dissociation of adsorbed Si3H8 into adsorbed SiH3SiH2SiH2 and H on Co/Si-terminated CoSi(100) with 8.5 preadsorbed Cl atoms per nm², 1.17 nm² cell by rev-vdW-DF2 (remark: this method missed its lab check on clean surfaces' barriers; the surface itself rearranges; the layer rearranges into a higher form than its reference, and a lower one may exist) -> reverse activation barrier from the separately adsorbed products 0.33 eV, saddle-point energy with respect to the gaseous reactant 0.54 eV
the reaction CHC* → C2* + H* on Si-terminated NbSi2(10-12) precovered with 11.7 Si per nm², 1.53 nm² cell by r²SCAN+rVV10//rev-vdW-DF2 (remark: the same calculation in rev-vdW-DF2 missed its lab check on clean surfaces' barriers; the surface itself rearranges; the layer rearranges into a lower form than its reference; the layer has a lower arrangement that the search missed; the barrier may be too high, as the path starts above the reactants' lowest state; a lower path, on which other bonds change too, may exist) -> reverse activation barrier from the separately adsorbed products 1.80 eV
reaction SiH2Cl2* → SiH2Cl* + Cl* on Si-terminated Mo3Si(110) precovered with 3.7 PF3 per nm², 1.35 nm² cell by rev-vdW-DF2 (remark: this method missed its lab check on clean surfaces' barriers; the layer rearranges into a higher form than its reference, and a lower one may exist) -> reverse activation barrier from the separately adsorbed products 0.64 eV, saddle-point energy with respect to the gaseous reactant -0.36 eV, transition-state destabilisation relative to the clean surface, both energies referenced to the gas (positive = less stable) 0.90 eV
elementary step SiCl3* → SiCl2* + Cl* on RuSi(110) (CsCl structure, Ru/Si termination) precovered with 14.4 Si nm⁻², 0.97 nm² cell by RPBE//rev-vdW-DF2 (remark: the surface itself rearranges) -> reverse activation barrier from the separately adsorbed products 0.74 eV
CH3CH2OH* → CH3CH2O* + H* on Ir(111) precovered with 2.9 CH2CHCH2/nm², 1.03 nm² cell by optB88-vdW//rev-vdW-DF2 (remark: the same calculation in rev-vdW-DF2 missed its lab check on clean surfaces' barriers; the layer rearranges into a higher form than its reference, and a lower one may exist) -> reverse activation barrier from the separately adsorbed products 0.64 eV
the reaction NH* → H* + N* on Rh(211) precovered with 9.4 NH per nm², 1.07 nm² cell by rev-vdW-DF2 (remark: this method missed its lab check on clean surfaces' barriers; the layer rearranges into a higher form than its reference, and a lower one may exist) -> reverse activation barrier from the separately adsorbed products 0.55 eV
the reaction SiH2I2* → SiH2I* + I* on Si-terminated tetragonal WSi2(112) precovered with 14.5 Si per nm², 1.24 nm² cell by RPBE//rev-vdW-DF2 (remark: an adsorbed state may be short-lived; the barrier may be far too high, as the path may not begin at the reactant's lowest pose; the search may have missed a lower arrangement of the layer) -> reverse activation barrier from the separately adsorbed products 1.39 eV
elementary step SiH4* + Cl* ⟶ SiH3* + HCl* on Cl-precovered Mo(321) at 7.2 Cl per nm², 1.11 nm² cell by RPBE//rev-vdW-DF2 (remark: the barrier may be far too high, as the path may not begin at the reactant's lowest pose; the layer rearranges into a higher form than its reference, and a lower one may exist; the path's real top is probably higher; a lower path, on which other bonds change too, may exist; only an estimate, as no saddle converged) -> reverse activation barrier from the separately adsorbed products 3.20 eV
decomposition of Al(CH3)F* to Al(CH3)* + F* on Al/Rh-terminated RhAl(110) preloaded with 6.9 Al(CH3)/nm², 1.01 nm² cell by optB88-vdW//rev-vdW-DF2 (remark: the same calculation in rev-vdW-DF2 missed its lab check on clean surfaces' barriers; the surface itself rearranges; the layer rearranges into a higher form than its reference, and a lower one may exist; the saddle has no imaginary mode on a rigid slab) -> reverse activation barrier from the separately adsorbed products 1.20 eV
H loss from SiH2Cl2* to form SiHCl2* and H* on the Si-terminated (111) facet of C54-type TiSi2 already bearing 5.9 I adatoms per nm², 1.36 nm² cell by r²SCAN+rVV10//rev-vdW-DF2 (remark: the same calculation in rev-vdW-DF2 missed its lab check on clean surfaces' barriers; the surface itself rearranges; an adsorbed state may be short-lived; the layer has a lower arrangement that the search missed; counts from the reactant's rearranged layer; the top may be too high, as its layer is in a higher form than the reactant's) -> reverse activation barrier from the separately adsorbed products 0.79 eV
SiH2I2* → SiHI2* + H* on Cl-precovered, Si-terminated NiSi2(111) (8.7 Cl/nm²), 1.15 nm² cell by rev-vdW-DF2 (remark: this method missed its lab check on clean surfaces' barriers; the surface itself rearranges; an adsorbed state may be short-lived; the layer rearranges into a higher form than its reference, and a lower one may exist) -> reverse activation barrier from the separately adsorbed products 1.08 eV
HCOOH* → CHOH* + O* on Ru(10-15) precovered with 2.2 tmm nm⁻², 1.35 nm² cell, tmm: trimethylenemethane by RPBE//rev-vdW-DF2 (remark: the layer rearranges into a lower form than its reference; the layer has a lower arrangement that the search missed; counts from the reactant's rearranged layer; the search may have missed a lower arrangement of the layer) -> reverse activation barrier from the separately adsorbed products 1.39 eV
reaction AlH(CH3)2* → AlH(CH3)* + CH3* on Al-terminated RuAl(100) precovered with 11.2 CO per nm², 1.07 nm² cell by RPBE//rev-vdW-DF2 (remark: the layer rearranges into a higher form than its reference, and a lower one may exist; an adsorbed state may be short-lived; the barrier may be too low, as DFT didn't follow the whole path) -> reverse activation barrier from the separately adsorbed products 0.83 eV
the reaction Si2H6* + Br* → SiH3SiH2* + HBr* on Si-terminated tetragonal MoSi2(112) precovered with 6.5 Br per nm², 1.24 nm² cell by rev-vdW-DF2 (remark: this method missed its lab check on clean surfaces' barriers; the surface itself rearranges; the layer rearranges into a higher form than its reference, and a lower one may exist; the layer has a lower arrangement that the search missed; the barrier may be too high, as the path starts above the reactants' lowest state) -> reverse activation barrier from the separately adsorbed products 1.17 eV
the reaction SiH3CH3* → SiH2CH3* + H* on Ni-terminated δ-Ni2Si(100) (axes b < a < c) precovered with 2.9 PF3 per nm², 1.05 nm² cell by rev-vdW-DF2 (remark: this method missed its lab check on clean surfaces' barriers; the layer rearranges into a higher form than its reference, and a lower one may exist) -> reverse activation barrier from the separately adsorbed products 0.71 eV, saddle-point energy with respect to the gaseous reactant -1.37 eV, transition-state destabilisation relative to the clean surface, both energies referenced to the gas (positive = less stable) 0.24 eV
reaction SiHCl3* → SiHCl2* + Cl* on Si-terminated TaSi2(10-12) precovered with 3.9 N(CH3)2 per nm², 1.53 nm² cell by r²SCAN+rVV10//rev-vdW-DF2 (remark: the same calculation in rev-vdW-DF2 missed its lab check on clean surfaces' barriers; the layer rearranges into a higher form than its reference, and a lower one may exist; the barrier may be too low, as DFT didn't follow the whole path) -> reverse activation barrier from the separately adsorbed products 1.55 eV
dissociation of adsorbed SiH3Cl into adsorbed SiH2Cl and H on Ni/Si-terminated NiSi(111) with 6.9 preadsorbed Cl atoms per nm², 1.16 nm² cell by rev-vdW-DF2 (remark: this method missed its lab check on clean surfaces' barriers; the layer rearranges into a higher form than its reference, and a lower one may exist) -> reverse activation barrier from the separately adsorbed products 0.63 eV
the reaction AlH(CH3)2* → AlH(CH3)* + CH3* on Al/Ni-terminated NiAl(110) precovered with 7.5 Cl per nm², 0.94 nm² cell by r²SCAN+rVV10//rev-vdW-DF2 (remark: the same calculation in rev-vdW-DF2 missed its lab check on clean surfaces' barriers) -> reverse activation barrier from the separately adsorbed products 0.83 eV, saddle-point energy with respect to the gaseous reactant -1.61 eV, transition-state destabilisation relative to the clean surface, both energies referenced to the gas (positive = less stable) 0.17 eV
the reaction SiH2Cl2* → SiHCl2* + H* on Si-terminated PtSi(011) (axes b < a < c) precovered with 17.7 Pt per nm², 1.58 nm² cell by rev-vdW-DF2 (remark: this method missed its lab check on clean surfaces' barriers; an adsorbed state may be short-lived) -> reverse activation barrier from the separately adsorbed products 1.31 eV